1. MnCaF6(100) (C2/m, #12), 11.7 Å thick film: HSE06 largest spin moment on one atom 2.641 μB
2. CaSc4Ga5 (P4/mmm), (101) surface, 9.9 Å film: HSE06 work function 3.44 eV
3. GaZn8Mg3 (Cm, #8), neutral V_Zn defect (site 2 of 6), supercell of 36 atoms: r²SCAN mean outward shift of the defect site's first shell of neighbours -0.127 Å, largest shift of a host atom 0.167 Å
4. HfTe2 (P6_3mc, #186), Ta_Hf defect, 1 in every 8 substituted: r2SCAN+D3(BJ) lattice constant a 3.921 Å, lattice constant c 13.80 Å, mean distance from the doped site to its 6 nearest neighbours 2.826 Å, change in volume per atom -2.076 %
5. Sr3NBi (Pm-3m, #221), Ge_N defect, 1 in every 7 substituted: WC (remark: doubtful: it includes the strain energy of another functional's geometry) substitution energy 3.44 eV
6. PtV7 (I4/mmm, #139): MACE-MPA-0 (machine-learned potential) bulk modulus 212 GPa
7. In3Zr (I4/mmm, #139): HSE06 calculated band gap 0.00 eV
8. ZrGeO4 (I41/a): LAK calculated smallest direct gap 4.982 eV
9. CaS2O6 (R3, #146), free-standing 2D crystal, 1 monolayer: HISS calculated smallest direct gap 8.449 eV
10. double perovskite InOsCa2O6: PBEsol (remark: not the ground state) largest spin moment on one atom 1.516 μB
11. B19 PdTi(100), 11.3 Å thick film: HSE12s work function 4.03 eV
12. CoUAs2 (P4/nmm, #129), neutral Co_U defect, supercell of 32 atoms: PBEsol (remark: doubtful) mean outward shift of the defect site's first shell of neighbours -0.053 Å, largest shift of a host atom 0.195 Å